crystal  space group  method  formation energy per atom [eV/atom]
CdThSe3  Cmcm  r2SCAN+rVV10  -1.5